Relaxed structures from a DFT study of the aqueous cleavage of the Si-O bond of Si(NH2)3-OSiH3 (a cluster model of silicon oxynitride) by water (helped by NH3); 3 further explicit waters

They can include metastable forms and fragments. Learned potentials proposed many of the starting structures.

The reactants' complex (20 H, 4 N, 5 O and 2 Si atoms, singlet), relaxed in B3LYP-D4 in a continuum of water:
31
pbc="F F F"
N -2.009 1.473 -1.753
Si -0.548 0.714 -1.251
N -1.038 -0.727 -0.445
N 0.365 1.663 -0.145
O 0.475 0.448 -2.513
Si 1.885 -0.242 -3.001
O 0.2 0.215 3.606
N 1.841 -2.668 0.52
O -2.142 -0.001 2.094
O -3.264 2.222 0.779
O 1.926 -0.071 1.532
H -1.918 2.352 -2.266
H -2.699 0.89 -2.231
H -0.292 -1.351 -0.137
H -1.769 -1.286 -0.889
H 1.023 2.334 -0.541
H -0.14 2.104 0.625
H 1.987 -0.094 -4.471
H 3.037 0.431 -2.352
H 1.901 -1.682 -2.642
H 0.873 0.06 2.888
H 1.865 -0.993 1.148
H 1.869 -2.723 -0.501
H 1.044 -3.235 0.821
H 2.679 -3.148 0.858
H -1.352 0.094 2.674
H -1.769 -0.291 1.224
H -2.902 1.511 1.354
H -2.886 2.01 -0.107
H 0.318 -0.519 4.227
H 1.439 0.51 0.897

The products' complex (20 H, 4 N, 5 O and 2 Si atoms, singlet), relaxed in B3LYP-D4 in a continuum of water:
31
pbc="F F F"
N 2.202 -1.755 1.282
Si 0.697 -0.475 1.523
N -0.767 0.834 1.808
N 0.858 -0.645 3.221
O -0.845 -0.764 -1.735
Si 0.437 -0.601 -2.701
O -0.323 -1.503 0.715
N 0.579 2.931 -0.341
O -2.925 -2.259 -2.395
O 1.572 0.593 0.616
O -2.073 1.356 -0.798
H 2.015 -2.674 1.694
H 3.09 -1.423 1.671
H -1.49 0.447 2.422
H -0.459 1.713 2.235
H 1.537 -1.251 3.671
H 0.284 -0.154 3.901
H 0.182 -1.133 -4.076
H 0.853 0.825 -2.877
H 1.64 -1.33 -2.189
H -2.13 -1.687 -2.176
H -0.544 -1.235 -0.234
H 0.525 3.725 0.3
H -1.248 1.076 0.923
H 1.116 3.243 -1.153
H -3.022 1.169 -0.825
H 1.182 1.471 0.306
H -3.297 -1.869 -3.199
H -0.373 2.738 -0.666
H -1.63 0.547 -1.204
H 2.359 -1.91 0.282

An intermediate (20 H, 4 N, 5 O and 2 Si atoms, singlet), relaxed in B3LYP-D4 in a continuum of water:
31
pbc="F F F"
N -1.412 1.012 0.638
Si 0.54 0.707 0.269
N 2.509 0.407 0.065
N 0.887 2.172 1.104
O 0.459 -0.697 1.186
Si 0.576 -1.142 2.754
O -1.644 -1.267 -1.996
N -2.23 -2.7 0.37
O -1.094 2.406 -2.544
O 0.269 0.524 -1.302
O 1.98 -0.25 -3.12
H -1.771 1.828 0.135
H -1.652 1.139 1.626
H 3.034 0.415 0.945
H 2.946 1.101 -0.549
H 0.173 2.837 1.386
H 1.814 2.584 1.152
H -0.473 -0.481 3.575
H 1.906 -0.783 3.313
H 0.396 -2.612 2.836
H -1.85 -1.766 -1.162
H -0.939 -0.616 -1.736
H -2.539 -2.093 1.132
H 2.677 -0.505 -0.368
H -1.395 -3.185 0.706
H 1.446 -0.708 -3.784
H -0.472 3.129 -2.704
H -0.554 1.703 -2.066
H -2.953 -3.412 0.252
H 1.32 0.043 -2.414
H -1.951 0.209 0.304

An intermediate (20 H, 4 N, 5 O and 2 Si atoms, singlet), relaxed in B3LYP-D4 in a continuum of water:
31
pbc="F F F"
N -0.755 -1.041 0.283
Si -0.707 0.718 0.075
N 0.776 1.492 -0.525
N -2.137 1.653 0.528
O -1.334 0.554 -1.592
Si -0.999 -0.267 -2.945
O 1.413 -2.491 -0.765
N 2.299 -0.474 2.011
O 2.948 -0.138 -0.744
O -0.006 0.903 1.752
O -3.981 -0.157 1.571
H -0.751 -1.387 1.241
H -1.487 -1.527 -0.233
H 1.198 2.153 0.126
H 0.674 1.954 -1.427
H -2.016 2.335 1.276
H -2.647 2.085 -0.24
H -1.782 0.299 -4.079
H 0.444 -0.196 -3.318
H -1.354 -1.711 -2.84
H 2.096 -1.804 -0.891
H 0.645 -1.969 -0.398
H 2.12 -1.458 2.234
H 2.917 -0.077 2.725
H 2.751 -0.41 1.075
H 3.675 0.347 -1.162
H 2.144 0.484 -0.751
H -0.613 0.61 2.446
H 1.375 0.067 1.972
H -3.598 -1.031 1.406
H -3.308 0.484 1.192

An intermediate (20 H, 4 N, 5 O and 2 Si atoms, singlet), relaxed in B3LYP-D4 in a continuum of water:
31
pbc="F F F"
N 0.101 -2.143 -0.375
Si 0.178 -0.452 -0.85
N 0.815 0.121 -2.376
N -1.604 -0.792 -1.85
O 1.664 -0.153 -0.012
Si 2.281 -0.315 1.483
O -2.829 -0.353 1.516
N 0.427 2.666 1.423
O -1.151 -2.551 2.103
O -0.753 0.637 0.018
O 0.339 2.909 -2.363
H 1.005 -2.584 -0.208
H -0.674 -2.388 1.239
H 0.402 -0.202 -3.249
H 1.83 0.097 -2.46
H -1.552 -1.49 -2.599
H -2.332 -1.105 -1.202
H 1.229 -0.301 2.536
H 3.231 0.794 1.758
H 3.025 -1.598 1.612
H -2.367 -1.159 1.832
H -2.137 0.077 0.959
H 0.555 2.494 2.423
H 0.494 1.925 -2.361
H -0.177 3.487 1.345
H -1.951 0.073 -2.272
H -0.262 1.333 0.553
H -0.528 -2.259 2.785
H 1.341 2.942 1.055
H -0.136 3.078 -1.536
H -0.465 -2.787 -0.927
